Q: What does HSE06 hybrid DFT give for a Si vacancy near the interface of SiO2 on Si(001) under 1.5% biaxial tension (2.1 Å into the Si from interface 1, at a site bonded to 4 Si) (remark: one site in one model; this method missed its lab check)?
A: The isotropic Si-29 hyperfine coupling of the atom with the most spin (charge state -1) is -224.6 MHz.

Q: What does HSE06 on r2SCAN geometries give for an O atom (bonded to 2 In and 1 Zn; 2.76 Å from the defect) at an O vacancy (charge +2; the missing O was bonded to 2 In and 1 Ga; nearest metals In at 2.6 Å, In at 2.6 Å, Zn at 2.8 Å, In at 2.9 Å and Ga at 3.1 Å) in amorphous InGaZnO₄ cooled from the melt at 270 K/ps (remark: such values missed their lab check; a learned potential made the glass)?
A: The quadrupole coupling C_Q of ¹⁷O is 6.15 MHz.